Calculated properties

We ran MACE-MPA-0 (machine-learned potential) on the (110) ScInN2 surface in P4/mmm (thickness t = 11.5 Å) and found that its surface energy is 0.99 J/m².
When Ta substituting for W in MoWO6 in P4mm (1 in 4) is calculated with DFT-PBEsol, the lattice constant a is 5.330 Å, the lattice constant c is 3.961 Å, the mean distance from the doped site to its 5 nearest neighbours is 1.937 Å and the change in volume per atom is 0.900 %.
We ran DFT-PBEsol on ZrNbC2 in R-3m and found that its formation energy is -0.81 eV per atom.
When the (110) tetragonal AgInS2 surface (thickness t = 4.2 Å) is calculated with DFT-r2SCAN (remark: doubtful: it includes the strain energy of another functional's geometry), the surface energy is 0.38 J/m².
When a neutral B interstitial in alpha-B in R-3m (48-atom cell, from the pure elements) is calculated with WC (remark: doubtful: it includes the strain energy of another functional's geometry), the formation energy is 4.47 eV.
We ran DFT (LDA) on Sb4Te3Se3 in Cm and found that its volume is 28.3 Å³ per atom.
We ran DFT-PBE on ScTaCo2 in P4/mmm and found that its lattice constant a is 3.082 Å and its lattice constant c is 6.355 Å.
We ran DFT (LDA) on the (11-20) surface of BaAgAs in P63/mmc (4.5 Å film) and found that its computed band gap is 0.74 eV.
We ran SevenNet-l3i5 (machine-learned potential) on the (110) AlCu surface in P4/mmm (thickness t = 14.0 Å) and found that its surface energy is 1.20 J/m².
We ran DFT-PBEsol on a neutral W-on-Nb antisite in NbW4 in I4/mmm (25-atom cell) and found that its density of states within about 0.4 eV of the Fermi level is 0.413 states/eV per atom.
When the (110) VNiSi surface in F-43m (thickness t = 7.7 Å) is calculated with DFT-PBE, the magnetic moment is 0.00 μB per atom.
When the (010) surface of Sb2SeTe2 in C2/m (4.2 Å film) is calculated with DFT-PBE, the ionization energy is 4.51 eV.
We ran GFN1-xTB (tight binding) on Ge13Si in R3m and found that its bulk modulus is 70 GPa.
We ran DFT-PBEsol on a neutral yttrium antisite on the scandium site (Y_Sc) in YScInN3 in P3m1 (24-atom cell, μi = μi(pure element)) and found that its formation energy is 0.40 eV.
When a substitutional boron impurity (B_C) in a sheet of C (biaxial strain ε∥ = +2%, B doping level 12.5%) is calculated with DFT-HSE06 (remark: doubtful), the work function is 5.61 eV.
We ran PBE+rVV10L on the (100) surface of Sn2SiGe3 in Imm2 (8.3 Å film, hydrogen-capped) (remark: doubtful: it includes the strain energy of another functional's geometry) and found that its surface energy relative to the bulk and H2 molecules is 0.445 J/m².